- polar orthorhombic (Pca2_1) ZrO2, Y on 12.5% of cation sites, Ti on 6.25% of cation sites, compensating O vacancies on 3.12% of O sites, zero external stress, single Zr26Y4Ti2O62 SQS cell, lowest-lying free (unconstrained) switching path found, 32-f.u. cell: r²SCAN (remark: not checked against measurements; the polar phase is strongly distorted) polarisation switching barrier 53.4 meV per formula unit
- polar Pca2₁ phase of ZrO2 with 6.25 cat.% Ce, (111) film with ε_xx = ε_yy = +3% in the film plane, one Zr30Ce2O64 SQS supercell, homogeneous reversal, former spacer layers carrying the polarization afterwards and former polar layers acting as spacers: LDA (remark: not checked against measurements) polarisation switching barrier 7.4 meV per formula unit, reaction energy of polarization switching, E_final − E_initial, without dopant rearrangement 0.0 meV per formula unit, half of the polarisation reversal 2P_s along the c-axis 43.8 μC/cm²
- polar Pca2₁ phase of ZrO2 with 3.12 cat.% Sr and compensating vacancies on 1.56% of O sites, (111) film with ε_xx = ε_yy = -2% in the film plane, one Zr31SrO63 SQS supercell, homogeneous reversal, former spacer layers carrying the polarization afterwards and former polar layers acting as spacers: GGA-PBEsol (remark: not checked against measurements) polarisation switching barrier 37.0 meV per formula unit, reaction energy of polarization switching, E_final − E_initial, without dopant rearrangement 31.1 meV per formula unit, half of the polarisation reversal 2P_s along the c-axis 50.9 μC/cm²
- Hf0.5Zr0.5O2 in space group Pca2₁ (No. 29), (111) film, ε_xx = ε_yy = 0%, single SQS cell (Hf16Zr16O64), lowest unconstrained switching pathway found, 32 f.u. switched: GGA-PBEsol (remark: not checked against measurements) polarisation switching barrier 57.2 meV per formula unit
- polar orthorhombic (Pca21) HfO2 with Ca on 3.12% of the cation sites and compensating vacancies on 1.56% of the O sites, (001) film at +1% biaxial strain, one quasi-random Hf31CaO63 cell, uniform polarization reversal with the polar and spacer layers swapping roles: r²SCAN+rVV10 (remark: not checked against measurements) polarisation switching barrier 35.0 meV per formula unit, reaction energy of polarization switching, E_final − E_initial, without dopant rearrangement 14.1 meV per formula unit, half of the polarisation reversal 2P_s along the c-axis 47.3 μC/cm²
- cation-codoped polar orthorhombic Hf0.5Zr0.5O2 containing Y (6.25% of cation sites) and Ta (6.25% of cation sites), zero external stress, single Hf14Zr14Y2Ta2O64 SQS cell, lowest-lying free (unconstrained) switching path found, 32-f.u. cell: LDA (remark: not checked against measurements) polarisation switching barrier 42.6 meV per formula unit
- Zn/Si co-substituted wurtzite AlN with cation-site fractions of 8.33% Zn and 8.33% Si, (0001) epitaxial film, biaxial strain of 0%, alloy modelled by one Al40Zn4Si4N48 SQS, spatially uniform P reversal passing through hexagonal BN-like layers: LDA (remark: not checked against measurements) polarisation switching barrier 424.8 meV per formula unit, reaction energy of polarization switching, E_final − E_initial, without dopant rearrangement 0.6 meV per formula unit, half of the polarisation reversal 2P_s along the c-axis 137.7 μC/cm²
- wurtzite GaN doped with 33.3% Sc on the cation sites, (0001) epitaxial film, biaxial strain of -2%, alloy modelled by one Ga32Sc16N48 SQS, spatially uniform P reversal passing through hexagonal BN-like layers: LDA (remark: not checked against measurements) polarisation switching barrier 442.7 meV per formula unit, reaction energy of polarization switching, E_final − E_initial, without dopant rearrangement 0.6 meV per formula unit
- polar Pca2₁ phase of HfO2 with 6.25 cat.% Er and compensating vacancies on 1.56% of O sites, zero external stress, single Hf30Er2O63 SQS cell, lowest-lying free (unconstrained) switching path found, 32-f.u. cell: HSE06 on r²SCAN+rVV10 geometries (remark: not checked against measurements) polarisation switching barrier 61.4 meV per formula unit
- polar orthorhombic (Pca2_1) ZrO2, Y on 6.25% of cation sites, Ga on 6.25% of cation sites, compensating O vacancies on 3.12% of O sites, zero external stress, single Zr28Y2Ga2O62 SQS cell, lowest-lying free (unconstrained) switching path found, 32-f.u. cell: r²SCAN+rVV10 (remark: not checked against measurements) polarisation switching barrier 59.7 meV per formula unit
- wurtzite Al0.67Sc0.33N doped with 8.33% Y on the cation sites, (0001) film, ε_xx = ε_yy = +3%, single SQS cell (Al28Sc16Y4N48), lowest unconstrained switching pathway found, 48 f.u. switched: LDA (remark: not checked against measurements) polarisation switching barrier 23.0 meV per formula unit
- Ga0.75Sc0.25N (wurtzite, compensated vacancies, cation sites 2.08% vacant, N sites 2.08% vacant), zero stress, single Ga35Sc12N47 SQS, homogeneous polarization switching via the nonpolar h-BN-like phase: HSE06 on r²SCAN+rVV10 geometries (remark: not checked against measurements) polarisation switching barrier 256.1 meV per formula unit
- hexagonal wurtzite ZnO, film orientation (0001), biaxial strain -3%, switching path: uniform, via layered hexagonal: RPA@r²SCAN on r²SCAN+rVV10 geometries (remark: not checked against measurements) polarisation switching barrier 501.1 meV per formula unit
- w-Al0.75Sc0.25N:(Zn,O) with Zn substituting 2.08% of cations and O substituting 2.08% of anions, zero stress, single Al35Sc12ZnN47O SQS, homogeneous polarization switching via the nonpolar h-BN-like phase: LDA (remark: not checked against measurements) polarisation switching barrier 90.4 meV per formula unit, reaction energy of polarization switching, E_final − E_initial, without dopant rearrangement 10.1 meV per formula unit
- Zn/Si co-substituted wurtzite GaN with cation-site fractions of 8.33% Zn and 8.33% Si, zero external stress, single Ga40Zn4Si4N48 SQS cell, lowest-lying free (unconstrained) switching path found, 48-f.u. cell: r²SCAN (remark: not checked against measurements) polarisation switching barrier 102.2 meV per formula unit
- polar orthorhombic (Pca21) Hf0.5Zr0.5O2 with Gd on 6.25% of the cation sites, Ce on 3.12% of the cation sites and compensating vacancies on 1.56% of the O sites, stress-free, one quasi-random Zr15Hf14Gd2CeO63 cell, uniform polarization reversal through the tetragonal structure: GGA-PBEsol (remark: not checked against measurements) polarisation switching barrier 43.3 meV per formula unit, reaction energy of polarization switching, E_final − E_initial, without dopant rearrangement 27.0 meV per formula unit, half of the polarisation reversal 2P_s along the c-axis 46.7 μC/cm²